Simulation summary

[RPBE] cluster of 6 Nb atoms on the clean (100) surface of distorted cubic TaN, lowest form found, unreacted with the surface (remark: the same calculation in r2SCAN+rVV10 missed its lab check; rests on an intact structure that is metastable against reacting with the surface; a soft, vacancy-free slab, unlike the real crystal): energy released per atom when isolated adatoms aggregate into the cluster (positive if exothermic) = 1.63 eV, detachment energy of one atom to an isolated adatom = 2.48 eV, per-atom energy with the bulk metal as zero = 1.02 eV, average energy per atom needed to remove all atoms of the cluster from the surface to vacuum as free atoms = 5.37 eV, energy to split into supported clusters of 4 and 2 atoms = 2.09 eV, energy to split into supported clusters of 3 and 3 atoms = 3.21 eV
[r2SCAN+rVV10] wurtzite GaN with 33.3% Lu on the cation sublattice, (0001) film at +1% biaxial strain, one quasi-random Ga32Lu16N48 cell, uniform polarization reversal through the layered hexagonal structure (remark: not checked against measurements): barrier height for polarization switching = 293.5 meV per formula unit, reaction energy of polarization switching, E_final − E_initial, without dopant rearrangement = 1.3 meV per formula unit, half of the polarisation reversal 2P_s along the c-axis = 106.1 μC/cm2
[PBEsol ΔSCF on r2SCAN+rVV10 geometries] bare GaAs(110), N atom (bonded to 2 C, and to Ga of the surface) of intact adsorbed Sn(NMe2)4, coverage 0.74 per nm² (remark: its lab check passed, but had no case like this; partly dissociated, with a bond stretched by over 18%): N 1s BE (vs. E_vac of the adsorbate-free surface, one-point calibration to experiment) = 403.16 eV
[PBEsol] Co [P63/mmc, No. 194], in uniaxial strain normal to (0001), lateral lattice held (remark: past the first instability in PBEsol): strain energy at 12% tensile strain = 158.2 meV per atom, strain energy at 15% tensile strain = 228.7 meV per atom, strain energy at 18% tensile strain = 304.8 meV per atom, strain energy at 21% tensile strain = 384.3 meV per atom, strain energy at 24% tensile strain = 465.2 meV per atom, strain energy at 27% tensile strain = 546.1 meV per atom
[r2SCAN on r2SCAN+rVV10 geometries] clean NiSi(010) (Pnma setting, b the shortest axis), F atom (bonded to Ta; F-Ta 1.84 Å) of intact adsorbed TaF5, coverage 0.89 per nm² (remark: the thin slab distorts; the surface is metastable, as it has a lower form; partly dissociated, with a bond stretched by over 18%; at best metastable, as a reacted form is lower): ground-state Bader charge of F = -0.62 e, final-state partial charge on F from Bader analysis, including the charge of the core hole = 0.03 e, increase in the adsorbate's Bader electron population with the core hole (an overestimate of the charge transfer) = 0.67
[PBE0-D3(BJ) on r2SCAN+rVV10 geometries] PSG with a 1:8 P:Si atomic ratio (modeled as Si32P4O74), reaction P-O + HBr → P-Br + H-O of one molecule with one P-O bond, at one 1.56 Å bond picked as typical, with the attacked P bonded to 4 O, and the leaving O to 1 P and 1 Si at an angle of 127° to the bond (remark: the same calculation in r2SCAN+rVV10 missed its lab check on reaction energies; the glass is a bond-switching model): E(product) − E(empty glass) − E(free molecule) = 0.64 eV
[TASK on r2SCAN+rVV10 geometries] FE HfO2(111) (Pca2_1) between (111)-oriented palladium plates with no voltage across them, 6 cation planes thick, fcc Pd strained to fit the film, abrupt single-domain model, polarization counted from cubic fluorite (remark: not checked against measurements): electric field in the film perpendicular to the interfaces (positive in the polarisation direction) = -1.2 MV/cm
[HSE06 on r2SCAN geometries] a-Ga2O3, Ga atom (with a share of the trapped electrons; neighbours O at 1.87, 1.91 and 1.91 Å; nearest metal Ga at 2.49 Å; 1.65 Å from the defect) at an O vacancy holding one H (charge -1; as H on metal; the missing O was bonded to 3 Ga; nearest metals Ga at 1.4 Å, Ga at 1.7 Å, Ga at 2.1 Å, Ga at 3.1 Å and Ga at 3.5 Å) (remark: such values missed their lab check; a learned potential made the glass; metals trap two of the electrons): ⁷¹Ga quadrupolar coupling constant C_Q = -11.8 MHz, EFG tensor asymmetry = 0.32
[PBE0-D3(BJ)//ωB97X-D3(BJ)] gas-phase ligand exchange Ru(acac)2(CO)2 + AlH3 → RuH(acac)(CO)2 + AlH2(acac), acac: acetylacetonate (remark: not checked against measurements): enthalpy change of the reaction at 298 K = -205.7 kJ mol⁻¹
[PBEsol on rescaled r2SCAN geometries] W [Im-3m, No. 229], interstitial C paired with interstitial O, 108-site supercell, 2.51 Å apart, sharing 2 host neighbours, C beside 6 W, O beside 4 W (remark: not checked against measurements; the interaction reaches far, so further shells and periodic images may matter): binding energy (positive for attraction) = 0.508 eV
[LAK on r2SCAN geometries] amorphous In-Ga oxide (In:Ga = 2:1), H atom (neighbours In at 1.94 Å (which has 5 O), In at 1.97 Å (5 O); nearest O at 2.60 and 2.70 Å) at an O vacancy holding two H (charge +2; as one H on metal and a hydroxyl; the missing O was bonded to 4 In; nearest metals In at 2.1 Å, In at 2.2 Å, In at 2.5 Å, In at 2.6 Å and Ga at 3.6 Å) (remark: such values missed their lab check, which had only other elements; a learned potential made the glass): NQCC C_Q for ²H = -0.033 MHz, EFG tensor asymmetry = 0.87
[r2SCAN+rVV10 with HSE06 band edges + a hydrogenic model with r2SCAN's band mass] ordered AlSb0.75As0.25 [P-43m, No. 215], S atom occupying an As lattice site, an ordered alloy (remark: spin-orbit coupling matters here, and is left out; this method missed its lab check): charge-state transition level (1+/0) referenced to the VBM = 1.40 eV, charge-state transition level (1+/0) under the CBM = 0.02 eV
[r2SCAN] CuInP2S6-type monolayer of AgBiP2S6, relaxed from a polar start, dipole pointing up (remark: the same calculation in r2SCAN+rVV10 missed its lab check; it has no polar well): out-of-plane displacement of the mobile cation from the layer midplane, positive upward = 0.002 Å
[DD-RSH-CAM] 2H-MoTe2, Pt atom occupying a Mo lattice site: max. stable charge state q = 1 e
[HSE06] beta-Si3N4, Ti-C pair (Ti_Si–C_Si), charge +1, spin 1/2, about C1 symmetry, nucleus: Si with 4 N at 1.72 to 1.73 Å, 1.72 Å from the atom with the most spin, the higher in isotropic coupling's size of 2 such (remark: the isotropic part lacks core polarization): ²⁹Si principal hyperfine coupling constant (smallest in magnitude) = 31.1 MHz, ²⁹Si A-tensor principal component of second-largest magnitude = 31.9 MHz, ²⁹Si HF tensor principal value A_ii (largest in magnitude) = 33.1 MHz
[r2SCAN on PBEsol geometries] AlTi [P4/mmm, No. 123], randomly distributed substitutional Cl on Al sites, 5.9 per 100 lattice sites, or 12% of the Al sites (remark: many defects may have changed form on relaxing): density of states at the Fermi level = 0.78 states/(eV atom)
[r2SCAN] Ge dangling bond with two Ge and one Si back-bond near the SiO2/Si0.25Ge0.75(001) interface, the Si0.25Ge0.75 relaxed, 0.5 Å into the Si0.25Ge0.75 from interface 2, total charge 0, reaction: Ge• + H2O → Ge-OH + H (remark: one path at one site in one model; the released atom ends up bonded, not free; an end point may not be fully relaxed; more than one step, with one saddle converged; the path dips below its end; only H's modes are counted; not checked against measurements): zero-point vibrational energy (ZPVE) correction to the forward barrier height, with H = -0.215 eV, forward-barrier shift from zero-point motion with deuterium = -0.152 eV, ΔZPE‡_rev (H) = -0.030 eV, ΔZPE‡_rev (D) = -0.021 eV, zero-point vibrational energy (ZPVE) correction to the energy of reaction, with H = -0.185 eV, ZPE(final state) − ZPE(initial state), D isotope = -0.131 eV
[PBE0-D3(BJ) on r2SCAN+rVV10 geometries] Ta2O5 (amorphous), reaction Ta-O + CH3OH → Ta-OCH3 + H-O of one molecule with one Ta-O bond, mean over 3 typical bonds (remark: barely checked against measurements; a learned potential made the glass; probably about 0.2 eV too low, to judge by coupled cluster on molecules; the search is unsure in glasses with a metal; at some sites the attacked bond doesn't fully break; a higher saddle may lie on the way; the search may have missed a lower form; at some sites it includes a lasting rearrangement of the glass): TS energy (relative to the isolated molecule and bare glass) = 2.15 eV
[DD-r2SCAN] cubic BN, Si-Mg pair (Si_B–Mg_B), in its lowest form at each charge (remark: not checked against measurements): V_rel (q = +1, E_F = VBM) = 16.4 Å^3, Ω_rel for q = +1 with E_F at the conduction-band minimum = 17.0 Å^3, lowest (most negative or least positive) strain derivative of the formation energy among defect orientations, (001) biaxial tension, charge state +1, Fermi level at the valence band maximum = -672 meV/%, largest (most positive) strain derivative of the formation energy among defect orientations, (001) biaxial tension, charge state +1, Fermi level at the valence band maximum = -630 meV/%, lowest slope of formation energy vs. tensile strain among defect orientations, uniaxial stress along [110], charge +1, Fermi level at the valence band maximum = -352 meV/%, maximum strain derivative of the defect formation energy over orientations, uniaxial tension along [110], charge state +1, Fermi level at the VBM = -284 meV/%
[TASK] interfacial N dangling bond backed by two Si and one Ga, with F added, in Si3N4 on the polar faces of GaN, 1.3 Å into the amorphous Si3N4 from interface 1, the Ga face, (0001), of GaN against Si3N4 (remark: one site in one model; one charge is only metastable; the glass itself may hold the carrier; a lower structure may be missing; the passivant also bonds to other atoms; the passivant doesn't stay bonded at the defect; the defect moves or rebonds away from this site; the same calculation in HSE06 missed its lab check): 0/-1 CTL relative to the GaN VBM = -0.53 eV
[r2SCAN] GaSb, S atom occupying a Sb lattice site, charge +1, Td symmetry: average distance between the defect S and its 4 neighbouring Ga atoms in a supercell of 64 lattice sites sampled at a single k-point = 2.555 Å, net spin magnetic moment = 0 μ_B
[HISS] Cl-doped amorphous Ga-Zn-O (one Cl_O, Ga:Zn = 5:1), at an O site originally bonded to Ga at 1.85 Å, Ga at 1.85 Å, Ga at 1.89 Å (remark: a learned potential made the glass; not checked against measurements; one site in one model; the ion has left its site, so it's more like an interstitial near a neutral vacancy; a lower form of another sort isn't counted): charge-state transition level (1+/1-) under the CBM = 0.69 eV
[r2SCAN] amorphous In-Ga-Zn oxide (In:Ga:Zn = 1:2:1), O atom (bonded to 2 Ga and 2 Zn; 3.58 Å from the defect) at an O vacancy holding one H (charge -1; as H on metal; the missing O was bonded to 2 Ga and 1 Zn; nearest metals Ga at 1.4 Å, Ga at 2.1 Å, Zn at 2.6 Å, Ga at 2.9 Å and Ga at 3.1 Å) (remark: not checked against measurements; a learned potential made the glass; it may ionize in a larger cell; metals trap two of the electrons, and in HSE06 such forms are almost never as stable as charge +1; without the cell's charged background, about 0.2 eV higher per unit of positive charge; with the core hole its sign may differ): initial-state O 1s binding energy relative to the average for oxygen in the defect-free film = 0.35 eV, defect-induced initial-state shift in the O 1s binding energy of the same atom = -0.45 eV
[LDA] monoclinic (P21/c) HfO2 with Y on 3.12% of the cation sites and V on 3.12% of the cation sites, stress-free, one quasi-random Hf30YVO64 cell (remark: not checked against measurements): minimum pseudocubic lattice parameter = 5.046 Å, intermediate-length cell edge in the pseudocubic setting = 5.141 Å, longest pseudocubic lattice parameter = 5.210 Å
[ωB97M-V//ωB97X-D3(BJ)] the gas-phase protolysis MoOCl4 + PH3 → MoO(PH2)Cl3 + HCl (remark: this method missed its lab check on transition metals' reaction enthalpies): enthalpy change of the reaction at 298 K = 22.7 kJ mol⁻¹, Gibbs free energy of reaction at 100 °C and 1 bar = 22.5 kJ mol⁻¹, Gibbs free energy of reaction at 200 °C and 1 bar = 22.3 kJ mol⁻¹, Gibbs free energy of reaction at 300 °C and 1 bar = 21.9 kJ mol⁻¹, Gibbs free energy of reaction at 400 °C and 1 bar = 21.4 kJ mol⁻¹
[r2SCAN+rVV10] alpha-cristobalite SiO2 (101) surface, single silanol coverage 4.9 /nm², reaction O-VO(OiPr)2* + H → O-VO(OiPr)* + iPrOH (ligand's removal by a hydrogen atom; following O-H* + VO(OiPr)3 → O-VO(OiPr)2* + iPrOH; the grafted V is bonded to one O of the surface), 1.63 nm² cell (remark: not checked against measurements): binding energy before reaction (negative if bound) = -0.05 eV, reaction energy from separated reactants to separated products = -0.89 eV, energy of the adsorbed products relative to the separated reactants, before desorption = -2.08 eV, desorption energy E_des (gaseous product) = 1.20 eV
[PBEsol] bare Mo(110), band of the W-C stretch of C bonded to three Mo, O and W (one mode per cell) at the reacting site after the step W(CO)6 → W(CO)5* + CO*, 1.1 nm² cell (remark: the product may have lower forms): ⟨d⟩ of the stretching bonds = 2.130 Å
[HSE06-D3(BJ)//r2SCAN+rVV10] MgF2(110), ligand transfer F* + AlCl(CH3)2 → CH3* + AlFCl(CH3), which hands CH3 to a top Mg atom (originally bonded to 5 F), 1.58 nm² cell (remark: not checked against measurements): initial-state adsorption energy E_ads (negative values indicate binding) = -1.99 eV, ΔE from separated reactants to adsorbed products, prior to desorption = -0.68 eV, energy change of reaction at infinite separation of reactants and products, using the lowest-energy form of the surface found = 1.54 eV
[r2SCAN+rVV10] clean (111) surface of Pt, reaction N2H4 → NH2* + NH2* (dissociative adsorption), 1.07 nm² cell (remark: not checked against measurements; its electronic state is in doubt): binding energy before reaction (negative if bound) = -1.71 eV, E(product, best site found) − E(separated reactants) = -2.19 eV
[LAK on r2SCAN geometries] a-InGaO (In:Ga = 1:2), Ga atom (bonded to 4 O; 3.92 Å from the defect) at interstitial H (charge -1; as H on metal; nearest metals In at 1.7 Å, In at 2.3 Å, Ga at 3.0 Å, In at 3.1 Å and Ga at 3.1 Å) (remark: such values missed their lab check; a learned potential made the glass; usually not the lowest form at this charge; the sign means little, as η is near 1): ⁷¹Ga quadrupolar coupling constant C_Q = 18.3 MHz
[BEEF-vdW on rev-vdW-DF2 geometries] adsorbate-free Ru(10-10) surface, ordered monolayer of the amine C4H11N (R-NH2 → RNH2*, R = butyl), 4.36 molecules per nm², 1 per cell (remark: not checked against measurements): reaction energy per molecule relative to the uncoated surface and gas-phase molecules (negative = favorable) = -1.01 eV, work function of the bare surface = 4.96 eV
[CCSD(T)//ωB97X-D3(BJ)] gas-phase dipolar dissociation e⁻ + CoBr(CO)3 → CoBr(CO)2⁻ + CO⁺ + e⁻ (remark: not checked against measurements; some of this molecule's thresholds have a large triples correction; a ground state's spin is unsure): thermochemical threshold at 0 K = 12.99 eV